Simulation summary

## abstraction reaction CoH(PF3)4 + CH3 → Co(PF3)4 + CH4 in the gas phase
ωB97X-D3(BJ) results
Co-H distance (reacting bond in the first reactant): 1.48 Å
Co-H Mayer bond order (reacting bond in the first reactant): 0.64
Hirshfeld charge on the Co in the first reactant: -0.29 e